Calculated properties

Q: What does r2SCAN meta-GGA give for tetragonal Ag₂RbAsO₄ in No. 121?
A: The m_e* is 0.33 m₀.

Q: What does r2SCAN+rVV10 give for Sr3AlP3 in Cmce?
A: The m_e* is 0.64 m₀.

Q: What does r2SCAN meta-GGA give for FrPt(SO4)2 in P-1?
A: The m_e* is 8.30 m₀.

Q: What does r2SCAN meta-GGA give for La8Si5ON14 in P-1?
A: The m_e* is 6.50 m₀.

Q: What does r2SCAN meta-GGA give for orthorhombic Ge₂SiO₆ in No. 72?
A: The m_e* is 0.51 m₀.

Q: What does r2SCAN+U give for Sr2VMoO6 in Fmm2?
A: The m_e* is 1.10 m₀.

Task: estimate the r2SCAN meta-GGA result for PdP3O9 in P-1.
Answer: m_e* 18.00 m₀

Task: estimate the r2SCAN meta-GGA result for Rb2Zn2Si8O19 in C2.
Answer: m_e* 0.53 m₀